First-principles data

fifth intermediate in the aqueous cleavage of the Si-N bond of Si(NH2)2F-NH2 (a cluster model of silicon nitride) by H3PO4, 3 further explicit waters, etchant at 1 mol/L, associative path; at this point: adduct
functional: B3LYP-D4/C-PCM
Si-N distance (bond to the leaving group): 1.946 Å

bare Cu(110) following nitrogen adsorption, 8.4 × 10¹⁴ cm⁻² N added, reaction NH3(g) → N(surface) + 3/2 H2(g), 0.72 nm² cell
functional: r2SCAN+rVV10
remark: this method missed its lab check; a rebuilt layer, which a real surface needn't reach
mean reaction energy (from zero up to this coverage): 1.39 eV

Ir_n (n = 6) on bare rutile-phase TiO2(110), unreacted with the surface
functional: GGA-PBEsol
remark: the same calculation in r2SCAN+rVV10 missed its lab check; depends on the slab's thickness
energy of the heaped or upright form less the flat-lying form: -0.61 eV

tetragonal (P42/nmc) HfO2 with Al on 18.8% of the cation sites and compensating vacancies on 4.69% of the O sites, stress-free, one quasi-random Hf26Al6O61 cell
functional: r2SCAN+rVV10
remark: the tetragonal cell is distorted, and is tetragonal only on average
volume per cation site: 32.20 Å³

orthorhombic Si2N2O (space group Cmc2_1), nitrogen–silicon divacancy, charge +1, spin 1, about C1 symmetry, nucleus: N with 1 N at 1.40 Å and 2 Si at 1.87 to 1.93 Å, 3.67 Å from the atom with the most spin
functional: PBEsol on HSE06 geometries
isotropic ¹⁴N hyperfine coupling a: 5.97 MHz
axial ¹⁴N hyperfine coupling b (A∥ = a + 2b): 9.95 MHz
quadrupole coupling eQVzz/h of ¹⁴N: 3.93 MHz
net spin on the atom (in its Voronoi cell): 0.389 electrons

amorphous InGaZnO4 with 7.7 oxygen atoms per nm² of its clean surface exchanged for chlorine at 2 Cl per O, removal of one surface atom as ZnCl2(g), 1.16 nm² cell
functional: r2SCAN+rVV10
remark: not checked against measurements; a rebuilt layer, which a real surface needn't reach; an upper bound; one patch of a glass that a learned potential made
removal energy (at the easiest site found, with any ligands taken from the surface): 1.31 eV

rocksalt MgO, vacant Mg site, charge 0, spin 1, about D4h symmetry, nucleus: Mg with 6 O at 2.04 to 2.14 Å, 2.14 Å from the atom with the most spin, mean of 8 alike
functional: DD-PBE0 on HSE06 geometries
remark: HSE06, which gave the structure, may spread the hole too far
quadrupole coupling eQVzz/h of ²⁵Mg: 3.99 MHz
net spin on the atom (in its Voronoi cell): -0.005 electrons

2H-WSe2 (P63/mmc) substitutionally doped with niobium to 6.7×10²⁰ cm⁻³ (4.17% of the tungsten sites), bulk layered crystal, periodic array of neutral dopants, at the undoped r2SCAN+rVV10 lattice, no spin-orbit coupling
functional: TASK on r2SCAN+rVV10 geometries
remark: the same calculation in HSE06 missed its lab check
calculated change in the band gap (undoped host with as many holes in jellium): 0.004 eV

Si0.5Ge0.5(100) 2×1 with a single H bonded to each dimer atom, etch step (*Si)2GeF2 + HF(g) + H2O(g) → (*Si)GeF3 + *SiH + H2O(g) (HF breaking the Ge-Si back bond, with H2O as the proton's relay; once the site has reacted with 1 HF), at a site where one Ge atom starts bonded to F at 1.74, F at 1.76, Si at 2.39, Si at 2.39 Å, 1.22 nm² cell
functional: HSE06-D3(BJ)//r2SCAN+rVV10
remark: not checked against measurements; one random arrangement of the alloy
co-adsorption energy of both molecules before reaction (negative if bound): -0.88 eV
reaction energy (from the separated reactants to the separated products): 0.18 eV
reaction energy (from the separated reactants to the separated products, at the best site found): -0.13 eV
reaction energy (from the separated reactants to the adsorbed products, before desorption): -0.18 eV

cubic NiAl (space group Pm-3m), Ta diffusion via vacancies, on Al's site, paired with a vacancy of Al
functional: RPBE on r2SCAN geometries
remark: not checked against measurements; an upper bound; activation energies built on it missed their lab check
migration barrier (in all three dimensions): 1.90 eV
top of the highest hop in which the guest moves (above the lowest guest-vacancy pair): 1.90 eV

monoclinic HfO2 (space group P2_1/c), Co on the Hf site, charge +2, spin 3/2, about C1 symmetry, nucleus: Co with 6 O at 1.84 to 1.97 Å, part of the defect and with the most spin
functional: PBEsol on HSE06 geometries
remark: not checked against measurements; a lower, rearranged state exists; the ground state is unsure; another electronic state than HSE06's
quadrupole coupling eQVzz/h of ⁵⁹Co: 82.8 MHz

non-crystalline In–Ga–Zn oxide with [In]:[Ga]:[Zn] = 1:3:6, O atom (bonded to 1 In, 1 Ga and 2 Zn at 1.85 to 2.24 Å), defect-free, quenched sample 2
functional: LAK on r2SCAN geometries
remark: such values missed their lab check; a learned potential made the glass
quadrupole coupling C_Q of ¹⁷O: -1.98 MHz